Simulation summary

Q: What does HSE06 give for rhombohedral ZrSi3C4 in R3m (in the TiSi3C4 lattice)?
A: The computed band gap is 1.74 eV.

Q: What does DD-r²SCANH give for MgZn2S3 in P3m1 (+1% biaxial strain in the (0001) plane)?
A: The computed band gap is 4.07 eV.

Task: estimate the HSE06 result for trigonal ordered W0.5Mo0.5SiC2 in P3m1 (uniaxial [0001] strain of -1%).
Answer: computed band gap 0.00 eV

Task: estimate the HSE06 result for hexagonal SrRbCO3F in P-6m2.
Answer: computed band gap 6.07 eV

Task: estimate the PBEsol result for trigonal PbGe8Si3 in P3m1 (at p = 1 GPa).
Answer: computed band gap 0.00 eV

Q: What does HSE06 give for rhombohedral Hf3ON in R3m (in the Hf3CN lattice)?
A: The computed band gap is 0.00 eV.

Task: estimate the PBEsol result for rhombohedral In4Al3P4Bi3 in R3m.
Answer: computed band gap 0.00 eV

Q: What does HSE06+D3(BJ) give for As4S5 in P21/m (at 1 GPa)?
A: The computed band gap is 2.20 eV.

Task: estimate the TPSSh result for monoclinic OsHBr6 in C2/m (at p = 4 GPa).
Answer: computed band gap 0.76 eV

Q: What does PBEsol give for Rb2PbGeBr6 in R-3 (at 3 GPa)?
A: The computed band gap is 1.00 eV.

Q: What does WC give for ScPt in Cmcm?
A: The computed band gap is 0.00 eV.
Experiment gives ScPt (CsCl type, Pm-3m) a band gap of 0 eV (a metal, no gap).

Task: estimate the HSE06 result for cubic NiRhAs in F-43m.
Answer: computed band gap 0.00 eV